Computed values

rev-vdW-DF2 run on the reaction CHCHCHCHC* + O* → CCHCHCHC* + OH* on Ru(10-11) finished: d_TS(C-H), breaking bond = 1.43 Å, H–O distance in the transition state, forming bond = 1.36 Å, magnitude of the imaginary vibrational wavenumber at the saddle point, slab kept rigid = 1536 cm⁻¹, Q_ads^TS (Bader, net) = -1.73 e, zero-point energy contribution to the forward activation barrier = -0.11 eV